Calculated properties

monoclinic (P21/c) Hf0.5Zr0.5O2 with Cr on 6.25% of the cation sites and compensating vacancies on 1.56% of the O sites (stress-free, one quasi-random Hf15Zr15Cr2O63 cell) was studied in LDA, where its mean static permittivity (at fixed strain) equals 18.3, its lowest principal static permittivity (at fixed strain) equals 15.4, its middle principal static permittivity (at fixed strain) equals 18.9 and its highest principal static permittivity (at fixed strain) equals 20.6.